DFT-r2SCAN predicts that Mo at the [0001] Σ13 (31-40) symmetric tilt grain boundary in hcp Ru (substituting on the most open Ru site, one solute atom per 0.83 nm²) (remark: this method missed its lab check) has a segregation energy relative to a substitutional site in bulk Ru (negative = favorable segregation) of -0.38 eV.